Simulation summary

With transition-state theory on r²SCAN+rVV10, we obtain for a single In adatom at a close-packed step of Mo(110) (remark: this method missed its lab check on barriers; the slab's magnetism may be an artefact) a rate per path of descending the step by a hop (25 °C) of 80 s⁻¹, a rate per path of descending the step by a hop (100 °C) of 10000 s⁻¹, a rate per path of descending the step by a hop (250 °C) of 2.6e+06 s⁻¹ and a rate per path of descending the step by a hop (400 °C) of 5.6e+07 s⁻¹.